Computed values

1. (100)-oriented CaGeO3 perovskite surface [Pnma, no. 62], 8.0 Å film: GGA-PBEsol CBM depth below vacuum 4.44 eV
2. AlSb [Cm], (010) surface, 9.6 Å film: GGA-PBEsol DOS within ~0.2 eV of EF 0.230 states/eV per atom
3. tetragonal Fe3Ni3Pd2Pt2 [P4mm, no. 99]: MACE-MPA-0 (machine-learned potential) GH 75.06 GPa, isotropic Young's modulus in the Voigt–Reuss–Hill (VRH) scheme 199.4 GPa, single-crystal elastic constant C11 314.8 GPa, single-crystal elastic constant C12 98.11 GPa, single-crystal elastic constant C13 165.8 GPa, single-crystal elastic constant C33 250.2 GPa
4. rhombohedral As2Au3K3 [R-3m, no. 166], lead-on-gold substitution, 1 in 12: GGA-PBEsol substitutional energy 1.58 eV
5. tetragonal C2TaTi [P4mm, no. 99], tungsten-on-tantalum substitution (site 1 of 3), 1 in 12: HSE06 hybrid DFT DOS within ~0.4 eV of EF 0.218 states/eV per atom
6. tetragonal Ag4AlIn3Sr2 [P-4m2, no. 115], neutral indium-site vacancy (4-fold site), 30-atom cell: r²SCAN+SOC DOS within ~0.4 eV of EF 0.487 states/eV per atom
7. rhombohedral Cl2Ti [R3m, no. 160], 2D form, 1 layer: HSE06+D3(BJ) CBM depth below vacuum 3.08 eV
8. InGa4As2Sb3 [I-4m2], (100) surface, 6.4 Å film: HISS calculated lowest direct bandgap 0.786 eV
9. α-O5V2 [Pmmn, no. 59], lead-on-vanadium substitution, 1 in 8: r²SCAN+rVV10 substitutional energy 7.94 eV
10. (11-20)-oriented trigonal CoCu6Ni surface [P3m1, no. 156], 5.0 Å film: HSE06 hybrid DFT work function φ 4.32 eV
11. cubic HfO6RaSnSr [F-43m, no. 216], barium-on-radium substitution, 1 in 4: HSE06 hybrid DFT (remark: doubtful: it includes the strain energy of another functional's geometry) substitutional energy -0.59 eV
12. monoclinic Al8Mo2Ti [Cm, no. 8], iron-on-molybdenum substitution (next to 12 Al), 1 in 10: r²SCAN+rVV10 DOS within ~0.4 eV of EF 0.414 states/eV per atom, spin polarisation of the electronic states near the Fermi level 0.50 %, net spin magnetic moment per cell 2.243 μB, maximum local spin moment 2.334 μB
13. monoclinic AlGa3SeTe3 [Cm, no. 8]: rev-vdW-DF2 calculated VBM–CBM gap 0.48 eV
14. HfCuGaAl [Pmmm], In substituting for Ga, 1 in 8: r²SCAN+SOC DOS within ~0.4 eV of EF 0.338 states/eV per atom
15. rhombohedral Cd2S2Te3Zn3 [R3m, no. 160]: Stillinger-Weber (force field) single-crystal elastic constant C44 24.98 GPa, ν_VRH 0.311, vL (polycrystal) 4.332 km s⁻¹, polycrystalline shear wave velocity 2.270 km s⁻¹, Debye temperature from elastic wave velocities 252.8 K
16. tetragonal As2CsRu2 [I4/mmm, no. 139], neutral antisite ruthenium on the arsenic sublattice, 25-atom cell: HSE06 hybrid DFT DOS within ~0.4 eV of EF 0.366 states/eV per atom